First-principles data

| crystal | case | method | remark | result |
|---|---|---|---|---|
| SiH2(NHtBu)2 adsorbed on bare W(110) | molecular adsorption, coverage 0.67 nm⁻² | r2SCAN+rVV10 | - | net atoms-in-molecules (Bader) charge on the adsorbate -0.55 e; work function shift upon adsorption -1.36 eV |
| buckled-dimer p(2×2) phase of the clean (100) face of silicon | GeCl4 adsorbed, at a gas pressure of 10 Pa, in a 1.18 nm² simulation cell | transition-state theory on optB88-vdW//r2SCAN+rVV10 | not checked against measurements; a lower, reacted state exists | lg θeq for molecular adsorption at 250 °C, with no reactions considered -6.9 |
| w-Zn0.67Mg0.33O:Be with Be at 8.33% of cation sites | fully relaxed, one Zn28Mg16Be4O48 SQS, lowest unconstrained polarization switching pathway found for 48 f.u. | GGA-PBEsol | not checked against measurements | ferroelectric switching barrier 46.8 meV per formula unit |
| the reaction Pt(CO)2* → Pt(CO)* + CO* on Si-terminated PtSi(011) (axes b < a < c) | - | rev-vdW-DF2 | - | Pt–C distance in the transition state, breaking bond 2.75 angstrom; magnitude of the imaginary frequency at the transition state in the rigid-slab approximation 92 cm-1; net charge on the adsorbate at the saddle point (Bader partitioning) -0.58 e; zero-point energy contribution to the forward activation barrier -0.02 eV |
| a free-standing (0001) film of 2 cation layers cut from hexagonal (P-3m1) La2O3 | indexed on a 3.9 × 3.9 × 6.1 Å cell, bare | HSE06 on r2SCAN+rVV10 geometries | this method missed its lab check; the k-mesh can miss a band edge | mean bulk-based ionization potential (IP) of the top and bottom surfaces 6.70 eV |
| GaEt3 adsorbed on bare Ge(100), with buckled dimers (p(2×2)) | molecular adsorption, coverage 0.78 nm⁻² | r2SCAN+rVV10 | at best metastable, as a reacted form is lower in r2SCAN+rVV10 | deformation energy of the substrate 0.16 eV; E_def(adsorbate) 0.52 eV; adsorbate-surface interaction energy relative to the deformed fragments -1.92 eV; adsorption energy contribution from nonlocal vdW correlation -0.50 eV |
| dissociative electron attachment to gas-phase TeOF4 yielding O⁻ and TeF4 | - | r2SCAN-D4//ωB97X-D3(BJ) | not checked against measurements | thermochemical threshold Eth(0 K) 0.41 eV |
| w-ZnO:Mg with Mg at 16.7% of cation sites | (0001) film, equibiaxial strain -3%, one SQS realization (Zn40Mg8O48), single polarization domain | r2SCAN+rVV10 | - | clamped-ion piezoelectric constant e33 -0.65 C/m²; internal-strain contribution to the piezoelectric constant e33 1.66 C/m²; clamped-ion elastic stiffness C33 358 GPa |